Simulation summary

Q: What does DFT-PBEsol give for the (131) surface of LaCo4Ru [Cmmm]?
A: The surface energy per unit area is 2.03 J m-2.

Task: estimate the DFT-r2SCAN result for the (331) facet of cubic Ti2NbV [Fm-3m, cubic].
Answer: surface energy per unit area 2.08 J m-2

Task: estimate the DFT-r2SCAN result for the (0001) facet of hexagonal PdPt9 [P-6m2, hexagonal].
Answer: surface energy per unit area 1.57 J m-2

Task: estimate the DFT-r2SCAN result for the (023) surface of Pt5Ge [C2/m].
Answer: surface energy per unit area 1.44 J m-2

Task: estimate the r²SCAN+rVV10 result for the (001) facet of orthorhombic CoO(OH) (cobalt oxyhydroxide) [Pnma, orthorhombic] (nonmagnetic calculation).
Answer: surface energy per unit area 1.29 J m-2

Q: What does DFT-r2SCAN give for the (0001) surface of Ge3N4 [R-3m]?
A: The surface energy per unit area is 0.06 J m-2.

Q: What does DFT-r2SCAN give for the (010) facet of orthorhombic CoNi4Cu [Pmmm, orthorhombic]?
A: The surface energy per unit area is 2.18 J m-2.

Task: estimate the DFT-r2SCAN result for the (01-12) surface of Mg2Sc3TiS8 [R-3m].
Answer: surface energy per unit area 0.66 J m-2

Q: What does r²SCAN+U give for the (110) facet of orthorhombic Ni2FeSbO6 [Pna21, orthorhombic]?
A: The surface energy per unit area is 1.37 J m-2.

Q: What does DFT-r2SCAN give for the (111) surface of Co20Al3B6 [Fm-3m]?
A: The surface energy per unit area is 2.28 J m-2.

Task: estimate the DFT-r2SCAN result for the (001) facet of monoclinic V2Fe2C3 [C2/m, monoclinic].
Answer: surface energy per unit area 1.56 J m-2

Task: estimate the DFT-r2SCAN result for the (011) facet of orthorhombic PdSi2P3 [Imm2, orthorhombic].
Answer: surface energy per unit area 1.02 J m-2

Task: estimate the DFT-r2SCAN result for the (01-11) surface of Cs3BI6 [P3].
Answer: surface energy per unit area 0.04 J m-2

Q: What does DFT-r2SCAN give for the (0001) surface of LiBeP [P63/mmc] (remark: may be polar)?
A: The surface energy per unit area is 1.20 J m-2.

Q: What does r²SCAN+rVV10 give for the (112) surface of LiAgFe2Te4 [I-4] (remark: may be polar)?
A: The surface energy per unit area is 0.45 J m-2.

Task: estimate the DFT-r2SCAN result for the (110) facet of orthorhombic Sm2MoMn3Ge4 [C222, orthorhombic].
Answer: surface energy per unit area 1.39 J m-2